## monoclinic FrKF4 [C2/c]
r2SCAN results
magnetic moment: 0.0 μB/atom

## smithsonite (ZnCO3)
r2SCAN results
field gradient Vzz (Zn): -1.37 ×10²¹ V/m²
field gradient's asymmetry (Zn): 0.00
quadrupole coupling size (Zn): 4.05 MHz
highest NQR line (Zn): 1.21 MHz
field gradient Vzz (C): 2.92 ×10²¹ V/m²
field gradient's asymmetry (C): 0.00